DFT results

crystal  space group  case  theory  remark  result
alpha-quartz O₂Si  -  Hᵢ–S_O complex, charge 0, spin 1/2, about C1 symmetry, nucleus: O with 2 Si at 1.61 Å, 2.57 Å from the atom with the most spin  r2SCAN on HSE06 geometries  this charge is never the stable one; in a test radical the isotropic part was over 25% off the all-electron value  isotropic ¹⁷O hyperfine coupling a -8.38 MHz; axial ¹⁷O hyperfine coupling b (A∥ = a + 2b) -3.54 MHz
reaction Sc(Me-amd)Cp2* → ScCp2* + Me-amd* on Al/Sc-terminated Al3Sc(111) precovered with 6.9 H per nm²  -  2.03 nm² cell, Me-amd: N,N'-dimethylacetamidinate  r2SCAN+rVV10//rev-vdW-DF2  the same calculation in rev-vdW-DF2 missed its lab check on clean surfaces' barriers; the search may have missed a lower arrangement of the layer; only an estimate, as no saddle converged; the clean surface's value is doubtful; further bonds break past the saddle; it binds differently on the clean surface  energy of the transition state less that on the clean surface, both relative to the gas 1.29 eV
non-crystalline In-Zn oxide of metal composition In:Zn = 1:2  -  O atom (bonded to 1 In and 3 Zn; 3.14 Å from the defect) at an O vacancy holding two H (charge +2; as one H on metal and a hydroxyl; the missing O was bonded to 1 In and 3 Zn; nearest metals Zn at 1.7 Å, In at 1.9 Å, Zn at 2.2 Å, Zn at 2.7 Å and In at 3.3 Å)  LAK on r2SCAN geometries  such values missed their lab check; a learned potential made the glass  quadrupole coupling C_Q of ¹⁷O -1.38 MHz
bare Ru(0001)  -  band of the rock of CH3 bonded to N (mixed with the antisymmetric N-C stretch of CH3 bonded to N; the 2nd highest in wavenumber of 3 such; 6 modes per cell) at the reacting site after the step Ti(NMe2)4 → Ti(NMe2)3* + NMe2*, 1.0 nm² cell  rev-vdW-DF2  not checked against measurements; the product may have lower forms  infrared intensity (per cell, field normal to the surface) 0.4 km/mol
4H-SiC  P63mc  Be on Si's site next to interstitial H, in its lowest form at each charge  HSE06 hybrid DFT  its two charges lie on unlike sites or axes; not checked against measurements  transition level above the valence band top at a hydrostatic volume change of -1.5% (0/-1) 0.317 eV; transition level above the valence band top at a hydrostatic volume change of +1.5% (0/-1) 0.324 eV; transition level above the valence band top at -2% biaxial strain in the (001) plane (0/-1) 0.283 eV; transition level above the valence band top at +2% biaxial strain in the (001) plane (0/-1) 0.239 eV; transition level above the valence band top at -1% strain under uniaxial stress along [100] in the most favourable orientation (0/-1) 0.295 eV; transition level above the valence band top at +1% strain under uniaxial stress along [100] in the most favourable orientation (0/-1) 0.317 eV
aqueous cleavage of the Ge-Si bond of Ge(OH)-Si at a corner of a ten-atom cage cut from silicon and capped with H, as on a (111) face, with Si elsewhere (a cluster model of SiGe) by HF  -  3 extra explicit H2O, [etchant] = 1 M, direct, adduct-free alternative to the lowest pathway found  PBE0-D3(BJ)/SMD//B3LYP-D4  this method missed its lab check; rough, as a constrained structure stands in for a saddle; ωB97M-V's barriers for Ge and SiGe are far above those from measured etch rates  Gibbs energy barrier at 25 °C (largest rise from the reactants or any minimum reached first) 155.5 kJ/mol
reconstructed m-HfO₂(001) (initially bare) with 5.7 per nm² of O→2 Cl substitutions  -  recoil ejection of HfCl from the surface, centre-of-mass kick of 10.42 eV on HfCl along the outward normal, anchored by 2 Hf-O and 3 Hf-Cl bonds, Hf 2.26 Å under the highest atom, 1.06 nm² cell, 0 K, one trajectory, fragment defined as the kicked atoms plus attached ligands, excluding any that came off  r2SCAN molecular dynamics  may be off, as the trajectory didn't conserve energy well  rise of the departing fragment (at 17.04 fs) 0.51 Å; rise of the departing fragment (at 38.04 fs) 1.04 Å; rise of the departing fragment (at 63.63 fs) 1.50 Å; rise of the departing fragment (at 103.21 fs) 2.00 Å; rise of the departing fragment (at 161.8 fs) 2.50 Å; rise of the departing fragment (at 239.96 fs) 3.00 Å
Sb_3 on clean MgO(100)  -  lowest-lying isomer found, unreacted with the support  GGA-PBEsol  the same calculation in r2SCAN+rVV10 missed its lab check; the flat form isn't level  binding energy per atom against isolated adatoms (positive if bound) 1.60 eV; energy to detach one atom as an isolated adatom 2.29 eV; binding energy per atom against free atoms (positive if bound) 2.36 eV
Al(CH3)2Cp adsorbed on Al-terminated Ni2Al3(10-11)  -  -  rev-vdW-DF2  an adsorbate's ring lies on the surface, and has nearly left its metal  shortest bond from adsorbate Al to surface Al 2.74 Å; shortest bond from adsorbate C to surface Al 2.05 Å; longest Al-C bond length within the adsorbate 2.20 Å; longest C-C bond length within the adsorbate 1.55 Å
tetragonal Al₃Ti  I4/mmm, tetragonal  D0₂₂, shear (001)/[110], all other stress components relaxed  r2SCAN meta-GGA  -  shear modulus (at small strain) 105 GPa
Nb at the coincidence interface of Cu(111) with N-terminated WC-type TaN(0001)  -  substituting for Cu 0.3 Å from the interface plane, one solute atom per 0.66 nm², matched at 4:3 surface cells, rotated by 30°, TaN strained by -0.6% and -0.6%  r2SCAN meta-GGA  not checked against measurements; an idealized interface, with no sites tried inside the TaN; may depend strongly on the coverage; the two sides sheared, so it depends on the coverage  segregation energy from a substitutional site in bulk Cu (negative if bound) -2.95 eV
Al(acac)(CH₃)₂(ads) → Al(acac)(CH₃)(ads) + CH₃(ads) on Pt(111)  -  acac: acetylacetonate  harmonic transition-state theory on optB88-vdW//rev-vdW-DF2  the same calculation in rev-vdW-DF2 missed its lab check on barriers  log10 of the backward rate constant in s⁻¹ (300 °C, per site at unit coverages) 0.1; log10 of the reaction probability per collision from the gas (300 °C) 0.0